DFT results

According to r2SCAN+rVV10, the monoclinic polymorph of ZrO2 (space group P21/c) (film constrained in plane to the (011) net of the polar phase, biaxially strained by -2%, in its own energetically favored orientation) has a mass density of 5.726 g/cc and an ω_eff of the polar phonons of 328 cm⁻¹.
According to PBEsol, randomly placed Cu atoms on Al sites in CuAl [C2/m] (3.0 per 100 lattice sites, or 6% of the Al sites) has a ρ of 5.70 g/cc and a volume change relative to the perfect crystal with the same number of lattice sites (uncertainty at least 0.5 percentage points) of -0.8 %.
At the r2SCAN+rVV10 level, Be-doped tetragonal (P42/nmc) Hf0.5Zr0.5O2 with Be on 3.12% of cation sites and compensating vacancies on 1.56% of O sites (εxx = εyy = 0% referred to the polar phase's (001) plane, this phase's own lowest-energy orientation, one SQS realization, Zr16Hf15BeO63) (remark: the tetragonal cell is distorted, and is tetragonal only on average) shows a mass density of 7.993 g/cc and an ω_eff of the polar phonons of 244 cm⁻¹.
At the r2SCAN+rVV10 level, oxygen-deficient ferroelectric o-phase HfO2 (Pca2_1), uncompensated, O-site vacancy fraction 3.12% (Hf32O62 supercell, zero stress) shows a mass density of 10.558 g/cc and an ω_eff of the polar phonons of 315 cm⁻¹.
According to r2SCAN+rVV10, wurtzite GaN doped with 16.7% La on the cation sites ((0001)-oriented film at +2% biaxial strain, single Ga40La8N48 special quasirandom structure) has a mass density of 6.086 g/cc, an effective polar phonon frequency perpendicular to c of 438 cm⁻¹ and an effective polar phonon frequency along c of 413 cm⁻¹.
At the r2SCAN+rVV10 level, tetragonal (P42/nmc) Hf0.5Zr0.5O2 co-doped with Ga on 6.25% and Sc on 6.25% of the cation sites, with compensating vacancies on 3.12% of the O sites (unstressed, disorder represented by a single Hf14Zr14Ga2Sc2O62 quasirandom cell) shows a mass density of 7.931 g/cc and an ω_eff of the polar phonons of 256 cm⁻¹.